Q: What does r2SCAN shifted to the HSE06 gap give for NaCuAlF6 (space group No. 163)?
A: The refractive index at 589 nm (across c) is 1.40 and the refractive index at 589 nm (along c) is 1.37.

Q: What does r2SCAN meta-GGA give for ScMgZnAl (space group No. 216)?
A: The mean Bader charge (Sc) is 1.31 e, the mean Bader charge (Mg) is 1.55 e, the mean Bader charge (Zn) is -1.28 e and the mean Bader charge (Al) is -1.58 e.

Q: What does r2SCAN+rVV10 give for BaMg2ZnSe4 (space group No. 63)?
A: The distance to the next valence band is 0.10 eV.

Task: estimate the r2SCAN meta-GGA result for Ti2Ta2VB6 (space group No. 65).
Answer: mean interband ε2 from 800 to 2500 nm 39

Task: estimate the r2SCAN meta-GGA result for YbMn2As2 (space group No. 164).
Answer: elastic constant (C11) 121 GPa, elastic constant (C12) 39.5 GPa, elastic constant (C13) 30.6 GPa, elastic constant (C33) 114 GPa, elastic constant (C44) 48.5 GPa and elastic constant (C14) 9.0 GPa

Task: estimate the r2SCAN meta-GGA result for TmMn2Ge2 (space group No. 139).
Answer: resistivity times mean free path along worst axis 35.7 ×10⁻¹⁶ Ω m²

Task: estimate the r2SCAN+rVV10 shifted to the HSE06 gap result for Tl3PmY2S6 (space group C2/m).
Answer: refractive index at 589 nm (along a) 2.73, refractive index at 589 nm (along b) 2.73 and refractive index at 589 nm (perpendicular to the ab plane) 2.82

Q: What does r2SCAN + SOC give for AgPS3 (space group P42/mnm)?
A: The valence spin splitting is 0.00 meV, the valence spin splitting coefficient α is 0.00 eV Å, the conduction spin splitting is 0.00 meV and the conduction spin splitting coefficient α is 0.00 eV Å.

Task: estimate the r2SCAN meta-GGA result for VCrGaC (space group No. 164).
Answer: resistivity times mean free path along worst axis 75.8 ×10⁻¹⁶ Ω m²

Q: What does r2SCAN meta-GGA give for Ti4SnC2P (space group No. 187)?
A: The unscreened plasma energy of free electrons is 3.00 eV, the least unscreened plasma energy over polarisations is 1.73 eV, the lowest plasmon is 16.28 eV, the sunlight absorbed by an opaque piece is 47 %, the daylight through a 10 nm film is 27 % and the width of hyperbolic range is 0.00 eV.

Q: What does r2SCAN+U give for Li2Mn3CrO8 (space group C2/m)?
A: The electron mass (at 3° from the normal to the bc plane) is 0.84 m_e, the electron mass (along b) is 0.97 m_e and the electron mass (at 3° from c) is 1.0 m_e.

Q: What does r2SCAN+rVV10 give for matlockite-type PbIF?
A: The gap slope with pressure is -204 meV/GPa, the theoretical gap slope with log volume is 4.50 eV, the theoretical least direct gap slope with log volume is 4.50 eV and the hydrostatic bulk modulus is 22.0 GPa.